First-principles data

r2SCAN with semicore states gives an O atom (bonded to 3 Ga at 1.88 to 1.89 Å) in amorphous InGaZnO_x (In/Ga/Zn molar ratio 1/2/1) (no defects, quench #2) (remark: such values missed their lab check; a learned potential made the glass) a C_Q (e²qQ/h) of ¹⁷O of 5.81 MHz.
HSE06 on r2SCAN geometries predicts that an O atom (bonded to 1 Ga and 2 Zn; 3.42 Å from the defect) at an O vacancy (charge 0; the missing O was bonded to 1 Ga and 3 Zn; nearest metals Ga at 1.6 Å, Zn at 1.8 Å, Zn at 2.5 Å, Zn at 2.7 Å and Ga at 3.6 Å) in amorphous Ga-Zn-O with Ga:Zn = 1:1 (remark: such values missed their lab check; a learned potential made the glass; the sign means little, as η is near 1) has a C_Q (e²qQ/h) of ¹⁷O of -3.65 MHz.
r²SCAN predicts that an O atom (bonded to 1 In and 2 Ga; to 2 In and 2 Ga without the defect; 3.56 Å from the defect) at an O vacancy holding two H (charge 0; as two H on metals; the missing O was bonded to 3 In and 1 Ga; nearest metals In at 2.2 Å, In at 2.2 Å, In at 2.2 Å, Ga at 2.3 Å and In at 3.1 Å) in amorphous In-Ga-Zn oxide (In:Ga:Zn = 4:1:1) (remark: such values missed their lab check; a learned potential made the glass) has a C_Q (e²qQ/h) of ¹⁷O of 4.45 MHz and an EFG asymmetry parameter η of 0.55.
LAK on r2SCAN geometries gives an O atom (bonded to 4 In; 2.71 Å from the defect) at interstitial H (charge +1; as a hydroxyl; nearest metals Zn at 2.2 Å, In at 2.6 Å, In at 2.7 Å, In at 2.8 Å and In at 2.9 Å) in amorphous InGaZnO_x (In/Ga/Zn molar ratio 10/1/1) (remark: such values missed their lab check; a learned potential made the glass) a C_Q (e²qQ/h) of ¹⁷O of -1.85 MHz.
HSE06 on r2SCAN geometries predicts that an O atom (bonded to 2 In and 1 Ga at 1.85 to 2.13 Å) in amorphous InGaZnO4 of low density (5.53 g/cm³) (defect-free, quenched sample 2) (remark: such values missed their lab check; a learned potential made the glass) has a C_Q (e²qQ/h) of ¹⁷O of 5.20 MHz.
HSE06 on r2SCAN geometries predicts that an O atom (bonded to 1 In, 1 Ga and 1 Zn; 3.33 Å from the defect) at an O vacancy (charge 0; the missing O was bonded to 2 In and 1 Ga; nearest metals In at 1.6 Å, In at 1.8 Å, In at 2.7 Å, Ga at 2.8 Å and Ga at 3.4 Å) in amorphous InGaZnO_x (In/Ga/Zn molar ratio 2/1/1) (remark: such values missed their lab check; a learned potential made the glass) has a C_Q (e²qQ/h) of ¹⁷O of 5.94 MHz.
r²SCAN gives an O atom (bonded to 3 In; 3.87 Å from the defect) at an O vacancy (charge +2; the missing O was bonded to 3 In and 1 Zn; nearest metals In at 2.4 Å, In at 2.4 Å, In at 2.4 Å, Zn at 2.9 Å and In at 3.2 Å) in amorphous InGaZnO_x (In/Ga/Zn molar ratio 3/1/2) (remark: such values missed their lab check; a learned potential made the glass) a C_Q (e²qQ/h) of ¹⁷O of 4.02 MHz and an EFG asymmetry parameter η of 0.86.
LAK on r2SCAN geometries predicts that an O atom (bonded to 2 In, 1 Ga and 1 Zn at 1.84 to 2.28 Å) in amorphous In-Ga-Zn oxide (In:Ga:Zn = 5:1:3) (defect-free, quenched sample 1) (remark: such values missed their lab check; a learned potential made the glass) has a C_Q (e²qQ/h) of ¹⁷O of 1.71 MHz.
r²SCAN gives an O atom (bonded to 1 In and 3 Zn; 3.04 Å from the defect) at an O vacancy holding one H (charge -1; as H on metal; the missing O was bonded to 4 Zn; nearest metals Zn at 1.8 Å, Zn at 1.9 Å, Zn at 2.4 Å, Zn at 2.6 Å and Zn at 3.2 Å) in amorphous In-Zn-O with In:Zn = 1:5 (remark: such values missed their lab check; a learned potential made the glass; it may ionize in a larger cell; metals trap two of the electrons, and in HSE06 such forms are almost never as stable as charge +1) a C_Q (e²qQ/h) of ¹⁷O of 1.38 MHz and an EFG asymmetry parameter η of 0.89.
r²SCAN predicts that an O atom (bonded to 2 Ga and 1 Zn; 2.93 Å from the defect) at an O vacancy holding one H (charge +1; as H on metal; the missing O was bonded to 3 Ga; nearest metals Ga at 1.8 Å, Ga at 2.3 Å, Ga at 2.8 Å, Ga at 3.0 Å and Ga at 3.1 Å) in amorphous InGaZnO_x (In/Ga/Zn molar ratio 1/4/1) (remark: such values missed their lab check; a learned potential made the glass) has a C_Q (e²qQ/h) of ¹⁷O of 3.87 MHz and an EFG asymmetry parameter η of 0.85.
LAK on r2SCAN geometries predicts that an O atom (bonded to 1 In and 3 Zn at 1.93 to 2.07 Å) in amorphous In-Zn-O with In:Zn = 2:1 (no defects, quench #2) (remark: such values missed their lab check; a learned potential made the glass) has a C_Q (e²qQ/h) of ¹⁷O of 2.48 MHz.
r²SCAN gives an O atom (bonded to 1 In, 1 Ga and 1 Zn; 3.88 Å from the defect) at interstitial H (charge +1; as a hydroxyl; nearest metals Zn at 2.3 Å, Zn at 2.3 Å, Zn at 2.7 Å, Zn at 2.7 Å and Ga at 2.8 Å) in amorphous InGaZnO_x (In/Ga/Zn molar ratio 2/1/3) (remark: such values missed their lab check; a learned potential made the glass; the sign means little, as η is near 1) a C_Q (e²qQ/h) of ¹⁷O of 4.12 MHz and an EFG asymmetry parameter η of 0.93.
HSE06 on r2SCAN geometries gives an O atom (bonded to 1 In, 1 Ga and 1 Zn; to 2 In, 1 Ga and 1 Zn without the defect; 3.18 Å from the defect) at an O vacancy holding one H (charge -1; as H on metal; the missing O was bonded to 2 In, 1 Ga and 1 Zn; nearest metals In at 2.0 Å, Zn at 2.0 Å, Ga at 2.5 Å, In at 2.6 Å and Zn at 3.1 Å) in amorphous InGaZnO_x (In/Ga/Zn molar ratio 1/3/6) (remark: such values missed their lab check; a learned potential made the glass; the structure isn't a minimum in HSE06; metals trap two of the electrons, and in HSE06 such forms are almost never as stable as charge +1; includes a lasting rearrangement of the glass; the sign means little, as η is near 1) a C_Q (e²qQ/h) of ¹⁷O of -3.96 MHz.
HSE06 on r2SCAN geometries gives an O atom (bonded to 2 In and 1 Ga; 3.91 Å from the defect) at an O vacancy holding one H (charge -1; as H on metal; the missing O was bonded to 2 In and 1 Zn; nearest metals Ga at 1.1 Å, Zn at 1.8 Å, Zn at 2.0 Å, In at 3.3 Å and Zn at 3.4 Å) in amorphous InGaZnO_x (In/Ga/Zn molar ratio 3/1/1) (remark: such values missed their lab check; a learned potential made the glass; it may ionize in a larger cell; metals trap two of the electrons, and in HSE06 such forms are almost never as stable as charge +1) a C_Q (e²qQ/h) of ¹⁷O of 5.67 MHz.
HSE06 on r2SCAN geometries gives an O atom (bonded to 3 Ga; 2.80 Å from the defect) at interstitial H (charge +1; as a hydroxyl; nearest metals Ga at 2.5 Å, Ga at 2.7 Å, Ga at 2.8 Å, Ga at 2.8 Å and Ga at 2.8 Å) in Ga$_{2}$O$_{3}$ with an amorphous structure (remark: such values missed their lab check; a learned potential made the glass) a C_Q (e²qQ/h) of ¹⁷O of 5.80 MHz.
HSE06 on r2SCAN geometries gives an O atom (bonded to 1 In and 3 Zn; 3.26 Å from the defect) at an O vacancy (charge +2; the missing O was bonded to 1 In and 3 Zn; nearest metals Zn at 2.0 Å, In at 2.3 Å, Zn at 2.4 Å, Zn at 2.5 Å and In at 3.6 Å) in amorphous InGaZnO_x (In/Ga/Zn molar ratio 5/1/6) (remark: such values missed their lab check; a learned potential made the glass) a C_Q (e²qQ/h) of ¹⁷O of 2.61 MHz.